Computed values

According to G0W0@ωB97X-D3(BJ)//ωB97X-D3(BJ), gaseous SiClBrI2 (name: bromochlorodiiodosilane) (remark: not checked against measurements) has a binding energy of occupied level 11 counted down from the HOMO, degenerate levels counted once of 21.5 eV, a binding energy of occupied level 12 counted down from the HOMO, degenerate levels counted once of 22.2 eV, a binding energy of occupied level 13 counted down from the HOMO, degenerate levels counted once of 24.8 eV and a binding energy of occupied level 14 counted down from the HOMO, degenerate levels counted once of 26.1 eV.